formula & space group & system & functional & result \\
\hline
FeIr2Al4 & P42/mmc & - & DFT (PBEsol) & D(E) averaged from about 0.4 eV below to about 0.4 eV above E$_{F}$ 0.358 states/eV per atom; energy relative to the ordered I4/mmm structure -10.98 meV atom⁻¹ \\
Nb$_{3}$SnS$_{5}$Se$_{3}$ & P3m1 & under 1.5 GPa pressure & HSE06 hybrid DFT & D(E) averaged from about 0.4 eV below to about 0.4 eV above E$_{F}$ 0.381 states/eV per atom \\
Hf$_{2}$Ti$_{2}$In$_{2}$AlGa & Pmm2 & - & r2SCAN+SOC & D(E) averaged from about 0.4 eV below to about 0.4 eV above E$_{F}$ 0.678 states/eV per atom \\
Pt$_{2}$S$_{2}$SeTe & P1 & ordered P1 structure with 58% unlike-atom pairs & mTASK & D(E) averaged from about 0.4 eV below to about 0.4 eV above E$_{F}$ 0.163 states/eV per atom \\